Calculated properties

Task: estimate the GGA-PBE result for the (11$\bar{2}$0) S2 Se2 Te1 Zn5 surface [R3m] (t$_{film}$ = 6.0 Å) (remark: doubtful: it includes the strain energy of another functional's geometry).
Answer: surface energy γ 0.4 J/m²

Task: estimate the LDA result for the (100) Ag1 Al4 surface [C2/m] (t$_{film}$ = 8.2 Å) (remark: doubtful: it includes the strain energy of another functional's geometry).
Answer: surface energy γ 1.2 J/m²

Q: What does GGA-PBEsol give for the (001) surface plane of magnesium metagermanate (MgGeO$_{3}$) [C2/m] (t$_{film}$ = 12.5 Å)?
A: The surface energy γ is 0.7 J/m².

Q: What does LDA give for the (11$\bar{2}$0) surface plane of bismuth antimonide (BiSb) [R3m] (t$_{film}$ = 11.0 Å)?
A: The surface energy γ is 0.5 J/m².

Q: What does SCAN give for the (100) Ge1 O8 Si1 Sn2 surface [Cmm2] (t$_{film}$ = 9.6 Å) (remark: doubtful: it includes the strain energy of another functional's geometry)?
A: The surface energy γ is 1.3 J/m².

Task: estimate the SevenNet-l3i5 (machine-learned potential) result for the (11$\bar{2}$0) As1 P1 surface [R3m] (t$_{film}$ = 12.7 Å).
Answer: surface energy γ 0.6 J/m²

Q: What does GGA-PBEsol give for the (110) surface of NiCu2 [Immm] (10.2 Å film)?
A: The surface energy γ is 1.8 J/m².

Q: What does GGA-PBE give for the (10$\bar{1}$0) hexagonal cadmium telluride surface (t$_{film}$ = 8.1 Å)?
A: The surface energy γ is 0.2 J/m².

Task: estimate the LDA result for the (0001) Cu3 Sn1 surface [P6$_{3}$/mmc] (t$_{film}$ = 4.3 Å) (remark: doubtful: it includes the strain energy of another functional's geometry).
Answer: surface energy γ 1.3 J/m²

Task: estimate the LDA result for the (100) tetragonal rutile stannic oxide surface (t$_{film}$ = 11.9 Å) (remark: doubtful: it includes the strain energy of another functional's geometry).
Answer: surface energy γ 1.5 J/m²

Task: estimate the GGA-PBE result for the (110) B1 sodium iodide surface (t$_{film}$ = 4.5 Å) (remark: doubtful: it includes the strain energy of another functional's geometry).
Answer: surface energy γ 0.2 J/m²

Q: What does GGA-PBEsol give for the (0001) D019 Ni$_{3}$Sn surface (t$_{film}$ = 10.6 Å) (remark: doubtful: it includes the strain energy of another functional's geometry)?
A: The surface energy γ is 1.7 J/m².

Task: estimate the GGA-PBEsol result for the (11$\bar{2}$0) AlB2-type scandium diboride surface (t$_{film}$ = 7.8 Å).
Answer: surface energy γ 3.2 J/m²

Task: estimate the MACE-MPA-0 (machine-learned potential) result for the (001) tetragonal germanium oxide surface (t$_{film}$ = 4.3 Å).
Answer: surface energy γ 2.0 J/m²

Q: What does WC give for the (001) B1 indium(III) nitride surface (t$_{film}$ = 9.3 Å) (remark: doubtful: it includes the strain energy of another functional's geometry)?
A: The surface energy γ is 0.9 J/m².

Task: estimate the GGA-PBEsol result for the (110) Ir1 Ru1 surface [P4/mmm] (t$_{film}$ = 7.7 Å) (remark: doubtful: it includes the strain energy of another functional's geometry).
Answer: surface energy γ 3.6 J/m²

Q: What does WC give for the (11$\bar{2}$0) C2 Si1 surface [P3m1] (t$_{film}$ = 5.9 Å) (remark: doubtful: it includes the strain energy of another functional's geometry)?
A: The surface energy γ is 2.0 J/m².

Task: estimate the GGA-PBE result for the (11$\bar{2}$0) Co1 Pt1 Si4 surface [R$\bar{3}$m] (t$_{film}$ = 3.9 Å).
Answer: surface energy γ 1.3 J/m²

Task: estimate the r²SCAN result for the (11$\bar{2}$0) C1 Cr1 Mo1 N1 surface [P3m1] (t$_{film}$ = 7.0 Å) (remark: doubtful: it includes the strain energy of another functional's geometry).
Answer: surface energy γ 2.6 J/m²

Task: estimate the GGA-PBE result for the (11$\bar{2}$0) Ag1 Cl2 Li1 surface [R$\bar{3}$m] (t$_{film}$ = 7.4 Å) (remark: doubtful: it includes the strain energy of another functional's geometry).
Answer: surface energy γ 0.2 J/m²

Q: What does r²SCAN give for the (010) ordered Mg$_{0.5}$Zn$_{0.5}$O surface [Pmc2$_{1}$] (t$_{film}$ = 11.2 Å) (remark: doubtful: it includes the strain energy of another functional's geometry)?
A: The surface energy γ is 1.4 J/m².

Task: estimate the MACE-MPA-0 (machine-learned potential) result for the (111) surface plane of vacancy-ordered double perovskite cesium hexachlorostannate(IV) (t$_{film}$ = 18.6 Å).
Answer: surface energy γ 0.1 J/m²

Q: What does GGA-PBE give for the (10-10) surface of α-NaS [P-62m] (11.0 Å film)?
A: The surface energy γ is 0.5 J/m².

Q: What does GGA-PBE give for the (001) Pt1 W1 surface [Pmma] (t$_{film}$ = 5.0 Å)?
A: The surface energy γ is 2.1 J/m².

Task: estimate the PET-MAD-S 1.6 (machine-learned potential) result for the (10$\bar{1}$0) Al1 Ga5 N6 surface [P31m] (t$_{film}$ = 4.8 Å).
Answer: surface energy γ 2.0 J/m²

Task: estimate the GGA-PBE result for the (001) surface of bcc Fe [Im-3m] (7.2 Å film) (remark: doubtful: it includes the strain energy of another functional's geometry).
Answer: surface energy γ 2.5 J/m²
As measured, Fe (δ, Im-3m) has a mean surface energy of 2.08 J/m² (solid at melting point).

Q: What does GGA-PBE give for the (111) L12 LaPd$_{3}$ surface [Pm$\bar{3}$m] (t$_{film}$ = 4.8 Å) (remark: doubtful: it includes the strain energy of another functional's geometry)?
A: The surface energy γ is 1.0 J/m².

Task: estimate the GGA-PBE result for the (111) surface of L12 TiZn3 [Pm-3m] (11.1 Å film) (remark: doubtful: it includes the strain energy of another functional's geometry).
Answer: surface energy γ 1.4 J/m²

Task: estimate the PET-MAD-S 1.6 (machine-learned potential) result for the (0001) surface of Au2Cu [P-3m1] (13.4 Å film).
Answer: surface energy γ 0.7 J/m²

Q: What does GGA-PBEsol give for the (100) Ag2 As2 Ba1 surface [I4/mmm] (t$_{film}$ = 6.7 Å)?
A: The surface energy γ is 0.8 J/m².

Q: What does r2SCAN+rVV10 give for the (110) Al2 Co1 Rh1 surface [P4/mmm] (t$_{film}$ = 4.2 Å) (remark: doubtful: it includes the strain energy of another functional's geometry)?
A: The surface energy γ is 2.4 J/m².

Task: estimate the r2SCAN+D3(BJ) result for the (001) surface of Al [Fm-3m] (14.1 Å film).
Answer: surface energy γ 1.4 J/m²
Experimentally, Al (Fm-3m) has a mean surface energy of 1.14 J/m² (at 23-32% of melting temperature, possibly oxidized surface, void annealing).